Calculated properties

Compound & Symmetry & Method & Remark & Energy of mixing from Ga4TeSe3 and Ga4TeS3 in the P3m1 structure [meV/atom] \\
\hline
trigonal Ga$_4$SSe$_2$Te & #156 & PBE+D3(BJ) & doubtful: the cell and its end members may not have kept one structure & 4.226 \\